Simulation summary

N₂ on a clean germanium (100) surface, p(2×2) reconstruction with asymmetric (buckled) dimers, coverage 0.78 per nm², intact; r2SCAN+rVV10; closest nonbonded contact between adsorbate N and surface Ge: 2.98 angstrom; largest N-N bond length change, adsorbed minus free molecule: 0.001 angstrom